Relaxed structures from a DFT study of the reaction Ta-N-H* + AlCl3 → Ta-N-AlCl2* + HCl (next cycle's ligand exchange; following N-H* + TaCl5 → N-TaCl4* + HCl and then N-TaCl4* + NH3 → N-TaCl3(NH2)* + HCl and then N-TaCl3(NH2)* + NH3 → N-TaCl2(NH2)2* + HCl and then N-TaCl2(NH2)2* + NH3 → N-TaCl(NH2)3* + HCl and then N-TaCl(NH2)3* + NH3 → N-Ta(NH2)4* + HCl; the grafted Ta is bonded to one NH of the surface) on β-Si3N4(0001) with 6.0 NH2 and 6.0 NH per nm²

They can include metastable forms, forms that only their symmetry keeps from distorting, and reference structures, such as a clean host or a free molecule. Many lattices were held, and may come from another functional. Learned potentials proposed many of the starting structures, and made any amorphous part.

A slab (52 H, 73 N, 45 Si and 1 Ta atoms), relaxed in r2SCAN+rVV10 with the first 60 atoms held:
171
Lattice="13.1581 0 0 -6.5791 11.3953 0 0 0 27.5" pbc="T T F"
H 10.907 0.976 6
H 6.859 1.361 6
H 1.971 1.461 6
H 4.328 4.775 6
H 0.28 5.159 6
H 8.55 5.26 6
H -2.251 8.573 6
H 6.859 8.958 6
H 1.971 9.058 6
H 4.546 1.866 6.36
H -0.657 2.727 6.36
H 9.268 3.005 6.359
H -2.033 5.664 6.36
H 5.922 6.525 6.36
H 2.69 6.803 6.359
H 4.546 9.463 6.36
H -0.657 10.323 6.36
H -3.89 10.602 6.359
N 8.772 0 7.197
Si 10.487 0.212 7.197
Si 7.731 1.378 7.197
Si 1.52 2.207 7.197
N -0.203 2.392 7.197
N 4.609 2.426 7.197
N 8.752 2.779 7.197
N 2.193 3.798 7.197
Si 3.908 4.011 7.197
Si 1.152 5.177 7.197
Si 8.099 6.006 7.197
N -1.97 6.225 7.197
N 6.376 6.19 7.197
N 2.173 6.577 7.197
N -4.386 7.597 7.197
Si -2.672 7.809 7.197
Si 7.731 8.975 7.197
Si 1.52 9.804 7.197
N -0.203 9.989 7.197
N 4.609 10.023 7.197
N -4.406 10.375 7.197
N 4.386 0 8.649
N 10.985 1.02 8.649
N 1.97 1.372 8.649
N 6.782 1.406 8.649
Si 5.059 1.591 8.649
Si -1.152 2.42 8.649
Si 9.251 3.586 8.649
N -2.193 3.798 8.649
N 4.406 4.818 8.649
N 0.203 5.205 8.649
N 8.549 5.171 8.649
Si -1.52 5.39 8.649
Si 5.427 6.218 8.649
Si 2.672 7.384 8.649
N 4.386 7.597 8.649
N -2.173 8.617 8.649
N 1.97 8.969 8.649
N 6.782 9.003 8.649
Si 5.059 9.188 8.649
Si -1.152 10.017 8.649
Si -3.908 11.183 8.649
N 8.772 -0.001 10.129
Si 10.492 0.201 10.103
Si 7.738 1.391 10.102
Si 1.505 2.208 10.102
N -0.219 2.392 10.095
N 4.618 2.414 10.095
N 8.76 2.792 10.094
N 2.192 3.799 10.131
Si 3.913 3.998 10.101
Si 1.159 5.189 10.102
Si 8.086 6.006 10.102
N -1.962 6.212 10.094
N 6.361 6.191 10.094
N 2.183 6.59 10.095
N -4.386 7.597 10.132
Si -2.665 7.797 10.101
Si 7.739 8.988 10.101
Si 1.506 9.805 10.099
N -0.219 9.988 10.092
N 4.617 10.01 10.097
N -4.4 10.391 10.095
N 4.385 0.004 11.644
N 10.988 1.002 11.556
N 1.952 1.378 11.557
N 6.797 1.422 11.556
Si 5.079 1.59 11.557
Si -1.164 2.406 11.558
Si 9.245 3.599 11.558
N 10.964 3.797 11.646
N 4.41 4.803 11.554
N 0.215 5.222 11.557
N 8.532 5.174 11.555
Si -1.506 5.383 11.554
Si 5.419 6.206 11.555
Si 2.671 7.4 11.554
N -2.168 8.601 11.554
N 1.95 8.97 11.553
N 6.796 9.016 11.556
Si 5.075 9.186 11.557
Si -1.167 10.009 11.55
Si -3.912 11.202 11.555
N 4.389 7.597 11.651
N -0.156 2.421 12.938
N 4.57 2.457 12.939
N 8.749 2.729 12.942
N -2.02 6.248 12.934
N 6.425 6.218 12.936
N 2.185 6.521 12.943
N -0.161 10.03 12.928
N 4.565 10.057 12.936
N -4.4 10.324 12.938
Si 10.479 0.237 13.028
Si 7.721 1.367 13.026
Si 1.537 2.211 13.02
Si 3.9 4.025 13.016
Si 1.142 5.158 13.019
Si 8.12 6.006 13.019
Si -2.681 7.822 13.014
Si 7.729 8.962 13.015
Si 1.531 9.823 13.004
N 8.773 0.002 13.171
N 2.196 3.801 13.178
N -4.385 7.598 13.18
H 4.166 1.824 13.63
H 9.508 2.673 13.625
H -0.506 3.08 13.634
H -2.439 5.616 13.618
H 2.968 6.422 13.595
H 6.086 6.896 13.618
H -3.644 10.283 13.623
H -0.497 10.723 13.599
H 4.263 9.439 13.685
H 1.729 7.932 14.268
N 10.891 1.134 14.435
N 6.727 1.273 14.427
N 2.102 1.381 14.428
N 4.333 4.942 14.419
N 0.147 5.107 14.43
N 8.68 5.179 14.426
N -2.213 8.713 14.424
N 1.926 8.93 14.437
N 6.735 8.896 14.433
H -0.524 5.857 14.533
H -1.214 8.853 14.521
H 1.783 0.431 14.561
H 11.869 1.325 14.599
H 6.079 2.02 14.628
H 8.384 4.222 14.562
H 5.317 5.131 14.563
H 6.108 9.672 14.607
H 10.419 0.794 15.272
H 7.167 0.891 15.257
H 2.023 1.919 15.282
H 3.886 4.633 15.273
H 0.671 4.977 15.287
H 8.627 5.713 15.284
H -2.604 8.344 15.283
H 7.258 8.67 15.27
H 4.676 8.321 15.807
H -0.372 10.174 15.985
Ta 2.22 9.365 16.32
N 4.209 8.972 16.431
N 0.372 10.141 16.674
H 4.883 9.301 17.11
N 2.831 11.166 17.057
H 8.781 0.472 17.422
N 1.823 7.756 17.421
H 3.771 11.338 17.39
H 0.063 10.645 17.496
H 2.537 7.167 17.822
H 0.912 7.562 17.812

A slab (1 Al, 2 Cl, 51 H, 73 N, 45 Si and 1 Ta atoms), relaxed in r2SCAN+rVV10 with the first 60 atoms held:
173
Lattice="13.1581 0 0 -6.5791 11.3953 0 0 0 27.5" pbc="T T F"
H 10.907 0.976 6
H 6.859 1.361 6
H 1.971 1.461 6
H 4.328 4.775 6
H 0.28 5.159 6
H 8.55 5.26 6
H -2.251 8.573 6
H 6.859 8.958 6
H 1.971 9.058 6
H 4.546 1.866 6.36
H -0.657 2.727 6.36
H 9.268 3.005 6.359
H -2.033 5.664 6.36
H 5.922 6.525 6.36
H 2.69 6.803 6.359
H 4.546 9.463 6.36
H -0.657 10.323 6.36
H -3.89 10.602 6.359
N 8.772 0 7.197
Si 10.487 0.212 7.197
Si 7.731 1.378 7.197
Si 1.52 2.207 7.197
N -0.203 2.392 7.197
N 4.609 2.426 7.197
N 8.752 2.779 7.197
N 2.193 3.798 7.197
Si 3.908 4.011 7.197
Si 1.152 5.177 7.197
Si 8.099 6.006 7.197
N -1.97 6.225 7.197
N 6.376 6.19 7.197
N 2.173 6.577 7.197
N -4.386 7.597 7.197
Si -2.672 7.809 7.197
Si 7.731 8.975 7.197
Si 1.52 9.804 7.197
N -0.203 9.989 7.197
N 4.609 10.023 7.197
N -4.406 10.375 7.197
N 4.386 0 8.649
N 10.985 1.02 8.649
N 1.97 1.372 8.649
N 6.782 1.406 8.649
Si 5.059 1.591 8.649
Si -1.152 2.42 8.649
Si 9.251 3.586 8.649
N -2.193 3.798 8.649
N 4.406 4.818 8.649
N 0.203 5.205 8.649
N 8.549 5.171 8.649
Si -1.52 5.39 8.649
Si 5.427 6.218 8.649
Si 2.672 7.384 8.649
N 4.386 7.597 8.649
N -2.173 8.617 8.649
N 1.97 8.969 8.649
N 6.782 9.003 8.649
Si 5.059 9.188 8.649
Si -1.152 10.017 8.649
Si -3.908 11.183 8.649
N 8.772 -0.001 10.132
Si 10.493 0.202 10.102
Si 7.738 1.391 10.103
Si 1.505 2.207 10.102
N -0.219 2.391 10.095
N 4.619 2.414 10.096
N 8.76 2.792 10.095
N 2.192 3.798 10.129
Si 3.913 3.998 10.101
Si 1.157 5.187 10.103
Si 8.086 6.006 10.103
N -1.962 6.211 10.094
N 6.36 6.191 10.095
N 2.182 6.589 10.095
N -4.385 7.597 10.13
Si -2.664 7.797 10.099
Si 7.74 8.987 10.1
Si 1.506 9.805 10.098
N -0.218 9.989 10.092
N 4.615 10.009 10.096
N -4.4 10.391 10.095
N -2.168 8.603 11.549
Si -1.168 10.01 11.547
N 4.385 0.005 11.644
N 10.991 1.002 11.555
N 1.952 1.377 11.557
N 6.796 1.42 11.557
Si 5.078 1.591 11.558
Si -1.162 2.408 11.559
Si 9.245 3.604 11.558
N -2.193 3.798 11.647
N 4.408 4.803 11.555
N 0.215 5.222 11.557
N 8.529 5.175 11.556
Si -1.506 5.385 11.557
Si 5.42 6.203 11.557
Si 2.671 7.396 11.553
N 1.952 8.97 11.555
N 6.795 9.014 11.554
Si 5.077 9.183 11.553
Si -3.913 11.201 11.557
N 4.388 7.596 11.655
N -0.158 2.415 12.941
N 4.575 2.455 12.945
N 8.749 2.73 12.939
N 6.426 6.211 12.938
N -2.019 6.255 12.932
N 2.182 6.522 12.947
N -0.157 10.043 12.924
N 4.569 10.059 12.931
N -4.4 10.321 12.938
Si 10.482 0.238 13.024
Si 7.724 1.368 13.023
Si 1.537 2.21 13.021
Si 3.899 4.022 13.019
Si 1.136 5.157 13.026
Si 8.122 6.002 13.028
Si -2.687 7.825 13.01
Si 7.729 8.959 13.012
Si 1.532 9.829 12.998
N 8.778 0.002 13.173
N 2.195 3.8 13.174
N 8.769 7.596 13.175
H 4.155 1.823 13.629
H 9.502 2.692 13.628
H -0.5 3.089 13.629
H -2.413 5.624 13.632
H 2.972 6.409 13.589
H 6.072 6.863 13.636
H -3.64 10.265 13.619
H -0.488 10.739 13.596
H 4.27 9.433 13.673
H 1.726 7.91 14.199
N 10.888 1.128 14.436
N 6.746 1.265 14.444
N 2.113 1.383 14.423
N 4.329 4.943 14.419
N 0.144 5.087 14.429
N 8.686 5.187 14.431
N -2.207 8.74 14.394
H -1.203 8.89 14.38
N 1.92 8.904 14.426
N 6.732 8.929 14.441
H 1.821 0.424 14.555
H 11.853 1.349 14.631
H 6.091 2.015 14.621
H 8.397 4.238 14.615
H 5.312 5.118 14.577
H -0.524 5.826 14.603
H 6.198 9.779 14.59
H 10.366 0.859 15.263
H 7.283 1.027 15.272
H 2.049 1.911 15.283
H 3.867 4.647 15.27
H 0.631 4.86 15.287
H 8.786 5.732 15.276
H -2.459 8.278 15.264
H 7.291 8.73 15.265
H 4.786 8.508 15.671
H -0.549 9.836 15.988
Ta 2.242 9.208 16.317
N 4.183 8.853 16.414
N 0.045 9.728 16.806
Cl -1.592 6.755 17.111
N 2.484 11.072 17.057
H 9.99 0.01 17.294
H 4.732 8.929 17.264
N 1.606 7.722 17.404
H -0.119 10.559 17.366
H 8.388 0.185 17.611
H 2.177 6.947 17.712
Al -0.117 8.143 17.843
Cl -0.508 8.676 19.862

A slab (1 Al, 2 Cl, 51 H, 73 N, 45 Si and 1 Ta atoms), relaxed in r2SCAN+rVV10 with the first 60 atoms held:
173
Lattice="13.1581 0 0 -6.5791 11.3953 0 0 0 27.5" pbc="T T F"
H 10.907 0.976 6
H 6.859 1.361 6
H 1.971 1.461 6
H 4.328 4.775 6
H 0.28 5.159 6
H 8.55 5.26 6
H -2.251 8.573 6
H 6.859 8.958 6
H 1.971 9.058 6
H 4.546 1.866 6.36
H -0.657 2.727 6.36
H 9.268 3.005 6.359
H -2.033 5.664 6.36
H 5.922 6.525 6.36
H 2.69 6.803 6.359
H 4.546 9.463 6.36
H -0.657 10.323 6.36
H -3.89 10.602 6.359
N 8.772 0 7.197
Si 10.487 0.212 7.197
Si 7.731 1.378 7.197
Si 1.52 2.207 7.197
N -0.203 2.392 7.197
N 4.609 2.426 7.197
N 8.752 2.779 7.197
N 2.193 3.798 7.197
Si 3.908 4.011 7.197
Si 1.152 5.177 7.197
Si 8.099 6.006 7.197
N -1.97 6.225 7.197
N 6.376 6.19 7.197
N 2.173 6.577 7.197
N -4.386 7.597 7.197
Si -2.672 7.809 7.197
Si 7.731 8.975 7.197
Si 1.52 9.804 7.197
N -0.203 9.989 7.197
N 4.609 10.023 7.197
N -4.406 10.375 7.197
N 4.386 0 8.649
N 10.985 1.02 8.649
N 1.97 1.372 8.649
N 6.782 1.406 8.649
Si 5.059 1.591 8.649
Si -1.152 2.42 8.649
Si 9.251 3.586 8.649
N -2.193 3.798 8.649
N 4.406 4.818 8.649
N 0.203 5.205 8.649
N 8.549 5.171 8.649
Si -1.52 5.39 8.649
Si 5.427 6.218 8.649
Si 2.672 7.384 8.649
N 4.386 7.597 8.649
N -2.173 8.617 8.649
N 1.97 8.969 8.649
N 6.782 9.003 8.649
Si 5.059 9.188 8.649
Si -1.152 10.017 8.649
Si -3.908 11.183 8.649
Si 10.49 0.199 10.093
Si 7.733 1.386 10.106
Si 1.509 2.209 10.1
N -0.218 2.39 10.091
N 4.62 2.414 10.095
N 8.763 2.787 10.099
N 2.194 3.799 10.127
Si 3.915 3.997 10.102
Si 1.163 5.191 10.1
Si 8.086 6.008 10.104
N -1.962 6.214 10.092
N 6.36 6.191 10.096
N 2.185 6.593 10.097
N -4.387 7.597 10.125
Si -2.668 7.798 10.099
Si 7.738 8.986 10.102
Si 1.503 9.803 10.102
N -0.221 9.988 10.093
N 4.621 10.011 10.103
N -4.403 10.39 10.094
N 2.193 11.392 10.126
N 10.98 1.01 11.548
Si -1.162 2.416 11.545
Si -1.498 5.389 11.55
Si -1.176 10.012 11.547
N 4.376 0.005 11.64
N 1.944 1.376 11.554
N 6.796 1.4 11.557
Si 5.08 1.586 11.559
Si 9.247 3.606 11.553
N -2.189 3.804 11.64
N 4.408 4.805 11.553
N 0.22 5.219 11.553
N 8.539 5.183 11.56
Si 5.414 6.206 11.556
Si 2.667 7.405 11.559
N -2.172 8.6 11.551
N 1.948 8.976 11.559
N 6.799 9.01 11.56
Si 5.083 9.186 11.566
Si -3.919 11.2 11.555
N 4.387 7.603 11.66
N -0.16 2.435 12.94
N 4.561 2.455 12.937
N 8.741 2.726 12.926
N 6.418 6.205 12.939
N -2.01 6.254 12.931
N 2.179 6.524 12.942
N -0.177 10.024 12.923
N -4.413 10.325 12.936
Si 10.436 0.207 12.978
Si 7.704 1.371 13.049
Si 1.546 2.208 13.019
Si 3.897 4.027 13.018
Si 1.146 5.164 13.019
Si 8.111 6.012 13.024
Si -2.677 7.826 13.016
Si 7.73 8.957 13.025
Si 1.508 9.8 13.026
N 4.59 10.073 12.955
N 2.192 3.8 13.165
N -4.376 7.593 13.167
N 2.177 11.39 13.171
H 4.137 1.825 13.62
H -0.445 3.191 13.572
H -2.333 5.61 13.649
H 2.947 6.449 13.613
H 6.077 6.876 13.628
H -3.679 10.323 13.644
H 4.321 9.467 13.727
H -0.553 10.62 13.656
H 8.956 3.231 13.78
H 11.994 1.384 14.157
H 10.533 2.04 14.297
N 11.014 1.137 14.391
N 2.1 1.383 14.426
N 4.315 4.941 14.423
N 0.141 5.072 14.414
H 1.704 7.948 14.361
N -2.223 8.709 14.428
N 6.751 8.858 14.441
N 6.811 1.392 14.489
N 8.593 5.168 14.459
N 1.891 8.948 14.464
H 1.73 0.455 14.59
H 5.997 1.97 14.612
H 5.291 5.138 14.591
H -0.494 5.832 14.61
H -1.231 8.843 14.579
H 6.203 9.662 14.719
H 7.972 4.471 14.852
H 6.945 0.685 15.209
H 8.963 5.735 15.21
H 7.267 8.526 15.248
H 2 1.928 15.274
H 3.848 4.645 15.271
H 0.587 4.75 15.263
H -2.691 8.425 15.279
H 4.552 8.322 15.609
N 4.157 9.011 16.239
Al 10.906 0.896 16.318
Ta 2.213 9.594 16.313
H -0.539 9.877 16.378
N 0.314 10.378 16.603
Cl 12.869 0.161 16.827
Cl 10.746 2.984 16.867
H 4.87 9.272 16.912
N 2.872 11.383 16.86
H 0.068 11.072 17.3
H 8.797 0.584 17.36
N 1.802 8.188 17.657
H 2.507 7.571 18.035
H 0.975 8.195 18.235

A slab (1 Al, 2 Cl, 51 H, 73 N, 45 Si and 1 Ta atoms), relaxed in r2SCAN+rVV10 with the first 60 atoms held:
173
Lattice="13.1581 0 0 -6.5791 11.3953 0 0 0 27.5" pbc="T T F"
H 10.907 0.976 6
H 6.859 1.361 6
H 1.971 1.461 6
H 4.328 4.775 6
H 0.28 5.159 6
H 8.55 5.26 6
H -2.251 8.573 6
H 6.859 8.958 6
H 1.971 9.058 6
H 4.546 1.866 6.36
H -0.657 2.727 6.36
H 9.268 3.005 6.359
H -2.033 5.664 6.36
H 5.922 6.525 6.36
H 2.69 6.803 6.359
H 4.546 9.463 6.36
H -0.657 10.323 6.36
H -3.89 10.602 6.359
N 8.772 0 7.197
Si 10.487 0.212 7.197
Si 7.731 1.378 7.197
Si 1.52 2.207 7.197
N -0.203 2.392 7.197
N 4.609 2.426 7.197
N 8.752 2.779 7.197
N 2.193 3.798 7.197
Si 3.908 4.011 7.197
Si 1.152 5.177 7.197
Si 8.099 6.006 7.197
N -1.97 6.225 7.197
N 6.376 6.19 7.197
N 2.173 6.577 7.197
N -4.386 7.597 7.197
Si -2.672 7.809 7.197
Si 7.731 8.975 7.197
Si 1.52 9.804 7.197
N -0.203 9.989 7.197
N 4.609 10.023 7.197
N -4.406 10.375 7.197
N 4.386 0 8.649
N 10.985 1.02 8.649
N 1.97 1.372 8.649
N 6.782 1.406 8.649
Si 5.059 1.591 8.649
Si -1.152 2.42 8.649
Si 9.251 3.586 8.649
N -2.193 3.798 8.649
N 4.406 4.818 8.649
N 0.203 5.205 8.649
N 8.549 5.171 8.649
Si -1.52 5.39 8.649
Si 5.427 6.218 8.649
Si 2.672 7.384 8.649
N 4.386 7.597 8.649
N -2.173 8.617 8.649
N 1.97 8.969 8.649
N 6.782 9.003 8.649
Si 5.059 9.188 8.649
Si -1.152 10.017 8.649
Si -3.908 11.183 8.649
N 8.77 0.001 10.127
Si 10.491 0.205 10.103
Si 7.738 1.391 10.102
Si 1.504 2.209 10.104
N -0.219 2.397 10.096
N 4.616 2.413 10.091
N 8.76 2.793 10.095
N 2.197 3.8 10.136
Si 3.916 3.997 10.097
Si 1.159 5.191 10.107
Si 8.088 6.003 10.103
N -1.957 6.209 10.098
N 6.362 6.191 10.092
N 2.188 6.589 10.1
N 8.772 7.593 10.127
Si -2.664 7.793 10.101
Si 7.739 8.983 10.1
Si 1.505 9.805 10.104
N -0.22 9.986 10.089
N 4.618 10.014 10.093
N -4.409 10.391 10.093
Si 5.071 1.562 11.538
Si 5.416 6.223 11.542
Si -1.177 10.001 11.541
N 10.992 1.004 11.554
N 1.942 1.381 11.562
N 6.789 1.423 11.554
Si -1.163 2.409 11.561
Si 9.248 3.598 11.56
N -2.192 3.801 11.648
N 4.436 4.791 11.564
N 0.228 5.221 11.568
N 8.518 5.168 11.561
Si -1.497 5.386 11.564
Si 2.669 7.411 11.559
N 4.39 7.607 11.639
N -2.175 8.595 11.553
N 1.946 8.978 11.562
N 6.797 9.011 11.555
Si 5.08 9.194 11.551
Si -3.928 11.201 11.555
N -2.21 11.385 11.619
N -0.16 2.426 12.945
N 4.526 2.391 12.925
N 8.755 2.715 12.936
N -2.02 6.252 12.94
N 6.41 6.254 12.947
N 2.221 6.501 12.934
N -0.178 10.047 12.909
N 4.581 10.062 12.933
N -4.418 10.337 12.946
Si 10.478 0.233 13.024
Si 7.724 1.351 13.017
Si 1.528 2.205 13.036
Si 3.89 3.968 12.98
Si 1.156 5.168 13.039
Si 8.126 6.01 13.024
Si -2.682 7.825 13.023
Si 7.724 8.971 13.02
Si 1.507 9.823 13.027
N 2.207 3.8 13.187
N 8.766 7.602 13.17
N 2.199 11.39 13.158
H 6.15 7.051 13.54
H 4.03 1.757 13.559
H 9.517 2.653 13.617
H -0.51 3.082 13.645
H -2.413 5.624 13.642
H -3.66 10.293 13.63
H -0.528 10.683 13.624
H 4.309 9.439 13.687
H 2.807 6.696 13.751
H 5.503 5.231 14.001
H 1.404 7.99 14.285
N 10.878 1.138 14.434
N 6.733 1.266 14.429
N 2.114 1.403 14.442
N 4.736 4.638 14.429
N 0.177 5.115 14.446
N 8.65 5.165 14.425
N -2.246 8.732 14.424
N 1.809 8.919 14.447
N 6.723 8.856 14.431
H 5.945 1.891 14.495
H 8.382 4.192 14.497
H 1.801 0.463 14.635
H 11.856 1.313 14.624
H -0.501 5.85 14.588
H -1.264 8.926 14.573
H 6.106 9.617 14.689
H 5.258 3.826 14.765
H 4.746 7.62 15.249
H 7.223 8.521 15.247
H 10.407 0.776 15.256
H 7.253 1.225 15.297
H 2.135 1.978 15.277
H 0.684 4.908 15.301
H 8.466 5.64 15.301
H -2.68 8.407 15.28
N 3.912 7.248 15.719
Al 4.264 5.521 16.079
Ta 2.693 8.795 16.22
H 0.981 10.845 16.413
N 4.419 9.752 16.682
N 1.844 10.532 16.843
Cl 2.651 4.366 16.918
H 5.225 9.229 17.001
H 4.462 10.697 17.037
Cl 6.089 5.196 17.182
N 1.666 7.631 17.445
H 1.857 6.649 17.607
H 2.081 11.151 17.609
H 0.985 7.98 18.102

A slab (1 Al, 2 Cl, 51 H, 73 N, 45 Si and 1 Ta atoms), relaxed in r2SCAN+rVV10 with the first 60 atoms held:
173
Lattice="13.1581 0 0 -6.5791 11.3953 0 0 0 27.5" pbc="T T F"
H 10.907 0.976 6
H 6.859 1.361 6
H 1.971 1.461 6
H 4.328 4.775 6
H 0.28 5.159 6
H 8.55 5.26 6
H -2.251 8.573 6
H 6.859 8.958 6
H 1.971 9.058 6
H 4.546 1.866 6.36
H -0.657 2.727 6.36
H 9.268 3.005 6.359
H -2.033 5.664 6.36
H 5.922 6.525 6.36
H 2.69 6.803 6.359
H 4.546 9.463 6.36
H -0.657 10.323 6.36
H -3.89 10.602 6.359
N 8.772 0 7.197
Si 10.487 0.212 7.197
Si 7.731 1.378 7.197
Si 1.52 2.207 7.197
N -0.203 2.392 7.197
N 4.609 2.426 7.197
N 8.752 2.779 7.197
N 2.193 3.798 7.197
Si 3.908 4.011 7.197
Si 1.152 5.177 7.197
Si 8.099 6.006 7.197
N -1.97 6.225 7.197
N 6.376 6.19 7.197
N 2.173 6.577 7.197
N -4.386 7.597 7.197
Si -2.672 7.809 7.197
Si 7.731 8.975 7.197
Si 1.52 9.804 7.197
N -0.203 9.989 7.197
N 4.609 10.023 7.197
N -4.406 10.375 7.197
N 4.386 0 8.649
N 10.985 1.02 8.649
N 1.97 1.372 8.649
N 6.782 1.406 8.649
Si 5.059 1.591 8.649
Si -1.152 2.42 8.649
Si 9.251 3.586 8.649
N -2.193 3.798 8.649
N 4.406 4.818 8.649
N 0.203 5.205 8.649
N 8.549 5.171 8.649
Si -1.52 5.39 8.649
Si 5.427 6.218 8.649
Si 2.672 7.384 8.649
N 4.386 7.597 8.649
N -2.173 8.617 8.649
N 1.97 8.969 8.649
N 6.782 9.003 8.649
Si 5.059 9.188 8.649
Si -1.152 10.017 8.649
Si -3.908 11.183 8.649
N 8.772 -0.001 10.132
Si 10.493 0.202 10.102
Si 7.738 1.391 10.103
Si 1.505 2.207 10.102
N -0.22 2.391 10.095
N 4.619 2.414 10.096
N 8.76 2.792 10.095
N 2.192 3.798 10.13
Si 3.912 3.998 10.101
Si 1.157 5.187 10.103
Si 8.086 6.006 10.103
N -1.962 6.211 10.094
N 6.36 6.191 10.095
N 2.182 6.589 10.095
N -4.385 7.597 10.129
Si -2.664 7.797 10.099
Si 7.74 8.987 10.1
Si 1.506 9.806 10.098
N -0.218 9.989 10.092
N 4.616 10.009 10.096
N -4.4 10.391 10.095
N -2.169 8.604 11.549
Si -1.168 10.01 11.547
N 4.385 0.005 11.644
N 10.99 1.002 11.555
N 1.952 1.377 11.557
N 6.797 1.419 11.558
Si 5.078 1.591 11.559
Si -1.163 2.408 11.559
Si 9.245 3.604 11.558
N -2.193 3.798 11.646
N 4.408 4.803 11.555
N 0.215 5.222 11.557
N 8.53 5.176 11.556
Si -1.506 5.385 11.557
Si 5.419 6.203 11.557
Si 2.671 7.396 11.553
N 1.952 8.97 11.555
N 6.796 9.014 11.555
Si 5.077 9.183 11.553
Si -3.913 11.201 11.557
N 4.388 7.596 11.655
N -0.159 2.415 12.941
N 4.576 2.456 12.945
N 8.748 2.73 12.939
N 6.426 6.211 12.938
N -2.019 6.254 12.931
N 2.182 6.522 12.947
N -0.157 10.042 12.924
N 4.569 10.059 12.931
N -4.4 10.32 12.938
Si 10.482 0.238 13.024
Si 7.724 1.368 13.023
Si 1.536 2.21 13.021
Si 3.899 4.022 13.018
Si 1.136 5.157 13.026
Si 8.122 6.002 13.028
Si -2.687 7.825 13.01
Si 7.729 8.959 13.013
Si 1.532 9.83 12.999
N 8.778 0.003 13.173
N 2.194 3.8 13.174
N 8.769 7.596 13.175
H 4.158 1.824 13.63
H 9.5 2.695 13.629
H -0.502 3.088 13.629
H -2.409 5.624 13.633
H 2.973 6.408 13.588
H 6.072 6.862 13.636
H -3.64 10.266 13.62
H -0.49 10.735 13.598
H 4.274 9.434 13.674
H 1.732 7.911 14.201
N 10.89 1.126 14.437
N 6.747 1.266 14.445
N 2.109 1.383 14.424
N 4.329 4.942 14.42
N 0.145 5.089 14.43
N 8.684 5.187 14.432
N -2.204 8.736 14.397
H -1.199 8.88 14.384
N 1.92 8.906 14.428
N 6.732 8.928 14.441
H 1.816 0.425 14.557
H 11.856 1.344 14.634
H 6.096 2.018 14.626
H 8.392 4.239 14.618
H 5.313 5.115 14.578
H -0.52 5.829 14.608
H 6.2 9.779 14.595
H 10.366 0.861 15.262
H 7.284 1.022 15.271
H 2.046 1.912 15.284
H 3.867 4.646 15.27
H 0.631 4.853 15.286
H 8.786 5.733 15.276
H -2.461 8.274 15.265
H 7.29 8.724 15.265
H 4.779 8.506 15.678
H -0.558 9.822 15.995
Ta 2.236 9.211 16.32
N 4.178 8.857 16.42
N 0.038 9.721 16.813
Cl -1.595 6.75 17.131
N 2.469 11.074 17.061
H 9.973 0.021 17.293
H 4.728 8.933 17.269
N 1.604 7.721 17.404
H -0.129 10.554 17.369
H 8.371 0.181 17.619
H 2.181 6.945 17.698
Al -0.116 8.139 17.855
Cl -0.492 8.677 19.876
